DFT results

r2SCAN run on tetragonal LaZrSn in P4/nmm finished: mean Bader charge (La) = 1.28 e, mean Bader charge (Zr) = 0.67 e, mean Bader charge (Sn) = -1.95 e
r2SCAN run on Pr3Tl5 in Cmcm finished: mean Bader charge (Pr) = 1.38 e, mean Bader charge (Tl) = -0.83 e
r2SCAN run on tetragonal Sc4ZrRu in P4/mmm finished: mean Bader charge (Sc) = 1.05 e, mean Bader charge (Zr) = -1.71 e, mean Bader charge (Ru) = -2.51 e
r²SCAN+U run on Ag2CuP2O7 in C2/c finished: mean Bader charge (Ag) = 0.73 e, mean Bader charge (Cu) = 1.29 e, mean Bader charge (P) = 3.86 e, mean Bader charge (O) = -1.50 e
r2SCAN run on orthorhombic Ni2RhB in Cmcm finished: mean Bader charge (Ni) = 0.13 e, mean Bader charge (Rh) = -0.18 e, mean Bader charge (B) = -0.08 e
r2SCAN run on hexagonal Ti6VBi2 in P-62m finished: mean Bader charge (Ti) = 0.85 e, mean Bader charge (V) = -1.85 e, mean Bader charge (Bi) = -1.62 e
r2SCAN run on triclinic BaRuO4F in P-1 finished: mean Bader charge (Ba) = 1.72 e, mean Bader charge (Ru) = 2.28 e, mean Bader charge (O) = -0.79 e, mean Bader charge (F) = -0.82 e
r2SCAN run on monoclinic PbO2 in C2/m finished: mean Bader charge (Pb) = 2.16 e, mean Bader charge (O) = -1.08 e